First-principles data

formula, symmetry, case, lab value, theory, result
Nb4C2PF2, R3m, -, -, r2SCAN+rVV10, range of the plasma energy ħω_p over all directions (highest minus lowest) 5.25 eV
CaMo6S8, R-3, -, -, r²SCAN, formation energy -1.03 eV per atom
NaHgBi, F-43m, -, -, r²SCAN, ρ 8.28 g cm⁻³; decomposition energy (negative if stable) -16 meV per atom; E_coh per atom 1.56 eV per atom; DOS(EF) 0.13 per eV per atom
Eu2SiO4, P21/c, -, "Eu2SiO4 (orthorhombic, Pnma): saturation moment per atom = 1.71 μB (powder, 0 K)", r²SCAN, net spin moment 2.00 μB per atom
K2Pd3Te4, Fmmm, -, -, r2SCAN+rVV10, "m*_DOS,e 0.70 m_0; minimum directional electron effective mass 0.31 m_0; electron effective mass in the heaviest direction 0.80 m_0; energy of the next band above the CBM at the same k-point, relative to the CBM 1.25 eV; m*_DOS,h 0.97 m_0; lowest hole effective mass in any crystal direction 0.46 m_0"
CoSbTe, P213, "temperature: 300, grain: 50", -, Boltzmann equation in PET-OMat (on a structure that the potential relaxed and DFT didn't), cutoff MFP giving half of the total lattice thermal conductivity at 300 K by the BTE with a machine-learned force field 90.8 nm; mean phonon thermal conductivity κph at 300 K and 50 nm grain size from the Boltzmann transport equation with a machine-learned interatomic potential 4.4 W/m-K
LiBa5Au, P-6m2, -, -, r²SCAN, formation energy -0.27 eV per atom
SnSbTe, P-3m1, -, -, r²SCAN, formation energy -0.15 eV per atom